Q: What does DD-PBE0 on HSE06 geometries give for the Ge-Co pair (Ge_{Si}–Coᵢ) in diamond cubic silicon (charge +1, spin 1, about C2v symmetry, nucleus: Co with 9 Si at 2.42 to 2.75 Å and 1 Ge at 2.77 Å, part of the defect and with the most spin)?
A: The site spin magnetisation (Voronoi-cell integration) is 1.603 electrons.